Computed values

Zr2AgSi (P4/mmm), on the lattice of Zr2AgAl by r2SCAN meta-GGA → electronic density of states near the Fermi level (within about 0.2 eV) 0.783 states/eV per atom, mean Fermi velocity ⟨v_F⟩ 3.703 10⁵ m/s, Drude ħω_p (rms average over x, y and z) 4.352 eV, ħω_p,ab 4.955 eV, direction-averaged ρλ 12.29 10⁻¹⁶ Ω m², basal-plane resistivity scaling figure of merit (ρ_0λ) 9.427 10⁻¹⁶ Ω m²